Calculated properties

[r2SCANh] LaBiO2Cl2 (#11): total magnetic moment per atom = 0.00 Bohr magnetons per atom
[r2SCAN+rVV10] ruthenium tetraphosphide (#14): total magnetic moment per atom = 0.00 Bohr magnetons per atom
[r2SCAN] PuCuSn (Pnma): total magnetic moment per atom = 0.00 Bohr magnetons per atom
[r2SCAN] NaOsSiO6 (#149): total magnetic moment per atom = 0.00 Bohr magnetons per atom
[r2SCAN] RbGa3S5 (#24): total magnetic moment per atom = 0.00 Bohr magnetons per atom
[r2SCAN+U+rVV10] molybdenum(II) chloride (#12): total magnetic moment per atom = 0.00 Bohr magnetons per atom
[r2SCAN] Cs2RhTlH6 (#225): total magnetic moment per atom = 0.00 Bohr magnetons per atom
[r2SCAN+U] BeMnTiO4 (#74): total magnetic moment per atom = 0.00 Bohr magnetons per atom
[r2SCAN] Fe2Ir (#141): total magnetic moment per atom = 0.00 Bohr magnetons per atom
[r2SCAN+rVV10] Cd2Mn5Fe2S10 (#1): total magnetic moment per atom = 0.00 Bohr magnetons per atom
[HSE06] Zn2TaN3 (#166): total magnetic moment per atom = 0.00 Bohr magnetons per atom
[r2SCAN+rVV10] mercurous tungstate (#13): total magnetic moment per atom = 0.00 Bohr magnetons per atom
[r2SCAN] Li14Si3O13 (#15): total magnetic moment per atom = 0.00 Bohr magnetons per atom
[r2SCAN+rVV10] LiSrAgTe2 (#62): total magnetic moment per atom = 0.00 Bohr magnetons per atom
[HSE06] Ag3F2 (#193): total magnetic moment per atom = 0.00 Bohr magnetons per atom
[r2SCAN] LiBa4AsSe3 (P63/mmc): total magnetic moment per atom = 0.00 Bohr magnetons per atom